amorphous multicomponent oxide with In, Ga and Zn cations in a mole ratio of 1:4:1, O atom (bonded to 1 In and 2 Ga; 1.85 Å from the defect) at an O vacancy (charge +2; the missing O was bonded to 3 Ga; nearest metals Ga at 2.3 Å, Ga at 2.3 Å, Ga at 2.9 Å, Zn at 3.0 Å and Ga at 3.0 Å) by HSE06 on r²SCAN geometries (remark: such values missed their lab check; a learned potential made the glass; includes a lasting rearrangement of the glass; the sign means little, as η is near 1) → nuclear quadrupole coupling constant C_Q of ¹⁷O 4.73 MHz
regular Si-Si bond with added N near the interface of Si4O5N2 on Si(001), 0.1 Å into the a-Si4O5N2 from interface 2 by HSE06 hybrid DFT (remark: one site in one model; the defect moves or rebonds away from this site; this method missed its lab check) → +1/0 trap level above the silicon valence band edge 0.24 eV, 0/-1 trap level above the silicon valence band edge 0.64 eV